Computed values

PdAuIn₂ [P3̄m1, #164] was studied in PBEsol, where its formation energy per atom equals -0.35 eV/atom.
V₆CrRu [Cmmm, #65] was studied in SevenNet-l3i5 (machine-learned potential), where its formation energy per atom equals -0.14 eV/atom.
Within AM05, ordered Pb₂SnSe₂.₅Te₀.₅ [P3m1, #156] (remark: doubtful: it includes the strain energy of another functional's geometry) is found to have a formation energy per atom of -0.48 eV/atom.
Cu₃BiTe₄ [P4̄3m, #215] was studied in r2SCAN, where its formation energy per atom equals -0.09 eV/atom.